Crystal, System, Method, Remark, Result
sinoite (Si2N2O), "migration of the copper interstitial, path: the lowest for long-range travel along one line, charge 0", hybrid DFT (HSE06), the supercell may bias an open shell's anisotropy; not checked against measurements, strain derivative of the migration barrier for biaxial strain in the (001) plane (tensile positive) -49 meV/%; strain derivative of the migration barrier for uniaxial stress along [100] (tensile strain positive) -7 meV/%
zircon (ZrSiO4), "migration of the manganese interstitial, path: the lowest for long-range travel along one line, charge 0", DFT (r2SCAN), the supercell may bias an open shell's anisotropy; an unconfirmed saddle; not checked against measurements, "strain derivative of the migration barrier for biaxial strain in the (001) plane (tensile positive) 18 meV/%; lowest (signed) strain coefficient of the migration energy among orientations, under uniaxial tension along [100] 6 meV/%; largest (most positive) strain coefficient of the migration energy among orientations, under uniaxial tension along [100] 10 meV/%"